Q: What does r2SCAN give for monoclinic Ce3 N6 Nd1 Pr2 (No. 12)?
A: The net moment without the 4f moments of Pr and Nd is 0.00 μB per formula unit.